Calculations on Zr6CuSn2 (space group P-62m) with r2SCAN yield a field gradient Vzz (Cu) of 4.02 ×10²¹ V/m², a field gradient's asymmetry (Cu) of 0.00, a quadrupole coupling size (Cu) of 21.4 MHz, a highest NQR line (Cu) of 10.7 MHz, a field gradient Vzz (Sn) of 10.4 ×10²¹ V/m² and a field gradient's asymmetry (Sn) of 0.00.
Calculations on Zr2Pt9Ge (space group P4/mmm) with r2SCAN yield a field gradient Vzz (Zr) of 0.26 ×10²¹ V/m², a field gradient's asymmetry (Zr) of 0.00, a quadrupole coupling size (Zr) of 1.11 MHz, a highest NQR line (Zr) of 0.332 MHz, a field gradient Vzz (Ge) of -0.04 ×10²¹ V/m² and a field gradient's asymmetry (Ge) of 0.00.
With r2SCAN, we obtain for Sr2Ag6Zn3 (space group No. 167) a field gradient Vzz (Zn) of -2.42 ×10²¹ V/m², a field gradient's asymmetry (Zn) of 0.65, a quadrupole coupling size (Zn) of 7.14 MHz and a highest NQR line (Zn) of 2.00 MHz.
Calculations on BaPtNpO6 (space group No. 149) with r2SCAN yield a field gradient Vzz (Ba) of -16.9 ×10²¹ V/m², a field gradient's asymmetry (Ba) of 0.00, a quadrupole coupling size (Ba) of 96.7 MHz, a highest NQR line (Ba) of 48.3 MHz, a field gradient Vzz (O) of 10.8 ×10²¹ V/m² and a field gradient's asymmetry (O) of 0.39.